DFT results

La₂Pd₄GaGe₃ (lanthanum palladium gallium germanide) [No. 115]; r2SCAN, for the best-conducting or the mean polarisation (remark: above a zero of ε1 at 3.01 eV that is too damped to count); lowest plasmon energy ħω_p (highest-conductivity or averaged polarization) 13.01 eV
intermetallic Ho₂MnOs₃ [No. 166]; r2SCAN, for the best-conducting or the mean polarisation (remark: above a zero of ε1 at 0.72 eV that is too damped to count); lowest plasmon energy ħω_p (highest-conductivity or averaged polarization) 16.00 eV
Fe3Co4Si [R-3m]; r2SCAN, for the best-conducting or the mean polarisation (remark: above a zero of ε1 at 1.28 eV that is too damped to count); lowest plasmon energy ħω_p (highest-conductivity or averaged polarization) 18.49 eV
2H-TaS2 [P63/mmc], wavelength: 800, thickness: 10; r2SCAN, for the best-conducting or the mean polarisation; lowest plasmon energy ħω_p (highest-conductivity or averaged polarization) 1.12 eV